First-principles data

According to transition-state theory on r2SCAN+rVV10 (no better than guessing on published processes), the initial uptake of tricarbonyl(trimethylenemethane)ruthenium after the inhibitor butylamine (100 Pa; a full layer wherever it stays) on bare TiN(100) versus amorphous SiO2 with 4.1 OH per nm² (precursor at 10 Pa) (remark: this method missed its lab check on sticking probabilities; first steps on ideal surfaces, not a film's selectivity; one patch of a glass that a learned potential made; the reference surface relaxed to a lower form; the slab has a lower form; this approach missed its lab check on selectivity; uptake on TiN(100) may be too low) has a log10 of the uptake rate on TiN(100) over that on SiO2 (150 °C) of -39.0.